DFT results

WC gives Cd2HfTiO6 (R3) (remark: doubtful: it includes the strain energy of another functional's geometry) an energy of mixing from CdHfO3 and CdTiO3 in the R-3 structure of 5.384 meV/atom.